According to HSE06 hybrid DFT, Z-phase TaCrN (space group P4/nmm) (+1% biaxial strain in the (100) plane, other dimensions held) has a lowest Γ-point phonon frequency excluding acoustic modes (imaginary reported as negative) of 111.4 cm⁻¹. According to EAM (force field), Cu1 Pd2 Pt1 (space group P4/mmm) has a lowest Γ-point phonon frequency excluding acoustic modes (imaginary reported as negative) of 124.1 cm⁻¹. According to GGA-PBEsol, B1 In3 P4 (space group Amm2) has a lowest Γ-point phonon frequency excluding acoustic modes (imaginary reported as negative) of 38.65 cm⁻¹. According to PET-OMat-S (machine-learned potential), Nb1 Si2 Ti2 (space group P4/mbm) (+3% uniaxial deformation along [110], cell otherwise fixed) has a lowest Γ-point phonon frequency excluding acoustic modes (imaginary reported as negative) of 128.3 cm⁻¹. At the r2SCAN meta-GGA level, Ca1 Cl4 Rb2 (space group I4/mmm) shows a lowest Γ-point phonon frequency excluding acoustic modes (imaginary reported as negative) of 25.09 cm⁻¹, a relative permittivity ε_r (electronic contribution, averaged over directions) of 2.364, a mean long-wavelength refractive index of 1.538 and a signed birefringence (n_ε − n_ω) of 0.000. According to HSE06 hybrid DFT, Ni1 Ru2 W1 (space group I4/mmm) has a lowest Γ-point phonon frequency excluding acoustic modes (imaginary reported as negative) of 134.8 cm⁻¹. According to PET-MAD-S 1.6 (machine-learned potential), ordered K0.4Na0.6H (space group C2/m) has a lowest Γ-point phonon frequency excluding acoustic modes (imaginary reported as negative) of 86.44 cm⁻¹. At the SevenNet-l3i5 (machine-learned potential) level, Al4 Ga1 In1 N3 P3 (space group Cm) (uniaxially strained by +3% along [100]) shows a lowest Γ-point phonon frequency excluding acoustic modes (imaginary reported as negative) of 76.55 cm⁻¹. At the r2SCAN meta-GGA level, Au1 Mg1 Se4 Zn2 (space group I-42m) shows a lowest Γ-point phonon frequency excluding acoustic modes (imaginary reported as negative) of 34.87 cm⁻¹. According to GGA-PBEsol, L12 MnPt3 (space group Pm-3m) (-1% biaxial strain in the (111) plane) has a lowest Γ-point phonon frequency excluding acoustic modes (imaginary reported as negative) of 125.5 cm⁻¹. According to GGA-PBEsol, open-framework Si (Si24) (-0.5% biaxial strain parallel to (010)) has a lowest Γ-point phonon frequency excluding acoustic modes (imaginary reported as negative) of 52.94 cm⁻¹. According to rVV10, Ag1 F12 Ta2 (space group P-1) has a lowest Γ-point phonon frequency excluding acoustic modes (imaginary reported as negative) of 45.95 cm⁻¹.